Computed values

With LAK ΔSCF on r²SCAN geometries, we obtain for the nearest metal to an H on metal at an O vacancy holding one H (charge +1) in InGaZnO4 (amorphous) (remark: not checked against measurements; a learned potential made the glass; without the cell's charged background, about 0.2 eV higher per unit of positive charge; some sites include a lasting rearrangement of the glass) a Ga 2p XPS binding-energy shift from the element's average in the defect-free film (mean over 22 Ga-occupied sites) of 0.13 eV, a minimum Ga 2p core-level binding-energy shift over 22 Ga sites (relative to the Ga mean in the defect-free film) of -0.31 eV, a highest gallium 2p binding-energy shift among the 22 sites occupied by gallium, with that element's mean in the defect-free film taken as zero of 0.56 eV, a site-averaged gallium 2p core-electron binding energy shift (ΔCEBE) for the 15 sites bonded to 3 oxygen and 1 hydrogen atoms, relative to the gallium mean in the defect-free film of 0.08 eV and a site-averaged gallium 2p core-electron binding energy shift (ΔCEBE) for the 7 sites bonded to 4 oxygen and 1 hydrogen atoms, relative to the gallium mean in the defect-free film of 0.24 eV. With r²SCAN ΔSCF, we obtain for the O self-interstitial paired with Al incorporated on the Ga sublattice (O_{i}–Al_{Ga}) in beta-Ga2O3 (charge -2, on the Ga site with 6 O at 1.94 to 2.08 Å, atom: Ga with 5 O at 1.85 to 2.06 Å, 2.1 Å from the defect) (remark: such values missed their lab check, which had only other elements) a Ga 2p XPS chemical shift vs. the equivalent site in the defect-free crystal of -1.02 eV, a Ga 2p binding energy minus its site-averaged value in the defect-free lattice of -0.98 eV, an initial-state component of the gallium 2p XPS chemical shift, referenced to the same crystallographic site in the defect-free host of -1.03 eV and a final-state term of the Ga 2p CLS (referenced to the equivalent site in the defect-free bulk) of 0.01 eV. With LAK ΔSCF on r²SCAN geometries, we obtain for a Ga atom (with a share of the trapped electrons; neighbours O at 2.02, 2.06 and 2.12 Å; nearest metal Ga at 2.85 Å; 3.99 Å from the defect) at interstitial H (charge -1; as a hydroxyl; nearest metals Zn at 2.4 Å, Ga at 2.5 Å, Zn at 2.6 Å, Ga at 2.7 Å and Zn at 2.7 Å) in amorphous phase of In-Ga-Zn-O with 1:2:1 cation stoichiometry (remark: not checked against measurements; a learned potential made the glass; it may ionize in a larger cell; metals trap two of the electrons, and in HSE06 such forms are almost never as stable as charge +1; without the cell's charged background, about 0.2 eV higher per unit of positive charge) a Ga 2p core-level binding energy shift relative to the Ga average in the defect-free film of -1.00 eV.